crystal & symmetry & system & functional & electron work function [eV] \\
\hline
Ti-Pt compound TiPt$_8$ & I4/mmm & (001) face, 3.9 Å thick film & GGA-PBE & 5.47 \\